Calculated properties

PtAuAg2 (C2/m) / PBEsol / lowest zone-centre optic mode frequency (negative when imaginary): 75.05 cm-1
NbNi2 (Cmcm) / MACE-MPA-0 (machine-learned potential) / lowest zone-centre optic mode frequency (negative when imaginary): 66.62 cm-1
IrNi5 (Cm) / r2SCAN / lowest zone-centre optic mode frequency (negative when imaginary): 109.5 cm-1
V2Co2Zn (P4/mbm) / MACE-MPA-0 (machine-learned potential) / lowest zone-centre optic mode frequency (negative when imaginary): 101.2 cm-1
Ba3Mg4La (P4/mmm) / PET-OMAD-S (machine-learned potential) / lowest zone-centre optic mode frequency (negative when imaginary): 39.49 cm-1
ZrSn2S2Se4 (Cm) / rVV10 / lowest zone-centre optic mode frequency (negative when imaginary): 35.62 cm-1
Sr2IrGa2 (C2/m) / PBEsol / lowest zone-centre optic mode frequency (negative when imaginary): 51.71 cm-1
Ta2Pd (P4/nmm) / PBEsol / lowest zone-centre optic mode frequency (negative when imaginary): 82.50 cm-1
TiSnS4 (Imma) / PET-MAD-S 1.6 (machine-learned potential) / lowest zone-centre optic mode frequency (negative when imaginary): 58.65 cm-1
VCuAl (P4/nmm) / PET-OMAD-S (machine-learned potential) / lowest zone-centre optic mode frequency (negative when imaginary): 131.9 cm-1
Sc4FeGa3 (P4/mmm) / PBEsol / lowest zone-centre optic mode frequency (negative when imaginary): 77.52 cm-1
RbGeVCl6 (P312) / PBEsol / lowest zone-centre optic mode frequency (negative when imaginary): 32.89 cm-1